DFT results

the gas-phase reaction RuCp(allyl)(CO) → RuCp(CO) + allyl was studied in ωB97M-V//PBE0-D3(BJ) (remark: not checked against measurements; unsure, as CCSD(T) disagrees), where its bond dissociation energy at 298 K (as an enthalpy) equals 352.6 kJ/mol, its ΔrG (298 K, 1 bar) equals 290 kJ/mol, its ΔrG (500 K, 1 bar) equals 248 kJ/mol and its ΔrG (700 K, 1 bar) equals 206 kJ/mol.